{"compound": "TaCu2Al", "space_group": "P4/mmm", "method": "hybrid DFT (HSE06)", "average volume per atom [Å³/atom]": 14.0}
{"compound": "Fe5Ir", "space_group": "C2/m", "method": "MACE-MPA-0 (machine-learned potential)", "lowest zone-centre optic mode frequency (negative when imaginary) [1/cm]": 125.1}
{"compound": "CaMgSi₂Al", "space_group": "I-4m2", "system": "same cell size and shape as CaMgGa₂Al", "method": "r2SCAN+D3(BJ)", "density of electronic states g(E) within roughly 0.2 eV on either side of the Fermi level [states/eV per atom]": 0.348}
{"compound": "ordered ZnSe₀.₇₅Te₀.₂₅", "space_group": "Cm", "method": "hybrid DFT (HSE06)", "calculated electronic band gap [eV]": 1.84}
{"compound": "ZrCuGe", "space_group": "P4/nmm", "method": "DFT (PBEsol)", "elastic modulus C33 [GPa]": 248.0, "elastic modulus C44 [GPa]": 80.18, "polarization-averaged intraband plasma energy [eV]": 4.470, "free-carrier plasma energy in the ab plane [eV]": 4.625, "Drude plasma energy ħω_p along the c axis [eV]": 4.142, "product of resistivity and electron mean free path, averaged over directions [10⁻¹⁶ Ω m²]": 14.37}
{"compound": "InCl₂Br", "space_group": "C2/m", "system": "under +1.5% shear between [010] and [001]", "method": "r2SCAN+D3(BJ)", "lowest zone-centre optic mode frequency (negative when imaginary) [1/cm]": 56.57}
{"compound": "Li₃TaSSe₃", "space_group": "R3m", "method": "DFT (PBEsol)", "lowest zone-centre optic mode frequency (negative when imaginary) [1/cm]": 51.01, "one-third of the trace of the high-frequency dielectric tensor": 3.371, "average κ_L at 300 K [W m⁻¹ K⁻¹]": 1.381, "basal-plane (⊥ c) lattice thermal conductivity at T = 300 K [W m⁻¹ K⁻¹]": 1.265, "c-axis lattice thermal conductivity at 300 K [W m⁻¹ K⁻¹]": 1.613, "average lattice thermal conductivity of the isotopically pure crystal at 300 K [W m⁻¹ K⁻¹]": 1.386}
{"compound": "YMn₂Cd", "space_group": "R3m", "method": "MACE-MPA-0 (machine-learned potential)", "ΔH_f [eV atom⁻¹]": 0.08}
{"compound": "α-B", "space_group": "R-3m", "method": "DFT (LDA)", "calculated electronic band gap [eV]": 1.52, "experiment": "B (phase not stated): band gap = 1.55 eV (298 K)"}
{"compound": "YNi₂Zn", "space_group": "P6₃/mmc", "method": "DFT (r2SCAN)", "average volume per atom [Å³/atom]": 16.2}
{"compound": "W2Au3Zn", "space_group": "P4/mmm", "method": "PET-OMat-S (machine-learned potential)", "remark": "without LO-TO splitting", "highest phonon wavenumber at q = 0 (without LO–TO splitting) [1/cm]": 152}
{"compound": "Sr₂TiRuO₆", "space_group": "Fm-3m", "method": "DFT (r2SCAN)", "density of electronic states g(E) within roughly 0.4 eV on either side of the Fermi level [states/eV per atom]": 0.208, "spin polarization around the Fermi energy [%]": -97.25, "highest phonon frequency at q = 0 for the cell used in the calculation [1/cm]": 813.9, "largest local magnetic moment (spin contribution) [Bohr magnetons]": 1.252}
{"compound": "VAu₇", "space_group": "Fm-3m", "system": "same cell size and shape as VRh₇", "method": "DFT (r2SCAN)", "remark": "without LO-TO splitting", "highest phonon wavenumber at q = 0 (without LO–TO splitting) [1/cm]": 304}
{"compound": "Hf₂ZrTi₃Nb₃Ga₃", "space_group": "Cmm2", "method": "PET-OMAD-S (machine-learned potential)", "transverse acoustic velocity v_T in polycrystalline form [km s⁻¹]": 1.728, "Debye characteristic temperature from elastic data [K]": 224.5}
{"compound": "Zr₄CN₃", "space_group": "Cmmm", "method": "DFT (PBEsol)", "resistivity ρ at 300 K [μΩ·cm]": 13.0}
{"compound": "Hf4PdGa", "space_group": "I422", "method": "AM05", "average volume per atom [Å³/atom]": 19.0}
{"compound": "TiPtAl", "space_group": "P6₃/mmc", "system": "[11-20] axis strained uniaxially by +2.4%", "method": "DFT (r2SCAN)", "⟨ε_⊥⟩ [%]": -0.745}
{"compound": "Mg₂ZnCdS₄", "space_group": "I-4", "method": "DFT (r2SCAN)", "calculated lowest direct band-gap energy E_dir [eV]": 3.005}
{"compound": "CdHgTeSe", "space_group": "Cm", "method": "B1WC", "calculated electronic band gap [eV]": 0.52}
{"compound": "HgSb₂", "space_group": "I4₁22", "method": "PET-OMat-S (machine-learned potential)", "ΔH_f [eV atom⁻¹]": 0.07}
{"compound": "CdZn2SeTe2", "space_group": "Imm2", "method": "hybrid DFT (HSE06)", "highest phonon frequency at q = 0 for the cell used in the calculation [1/cm]": 197.1}
{"compound": "Hf₂N₂Se", "space_group": "Immm", "method": "DFT (r2SCAN)", "hole effective mass (harmonic mean over directions) [m_e]": 0.392, "relative energy E_rel (reference: P63/mmc structure) [meV atom⁻¹]": 34.26}
{"compound": "Li2BeZnSb2", "space_group": "P-4m2", "method": "PET-OMat-S (machine-learned potential)", "B_0 [GPa]": 48}
{"compound": "CdInAlO₄", "space_group": "Imma", "system": "same cell size and shape as MgInAlO₄", "method": "DFT (r2SCAN)", "average distance from each atom to its closest neighbor [Å]": 1.951, "mean distance between the cadmium site and the 4 closest atoms [Å]": 2.102}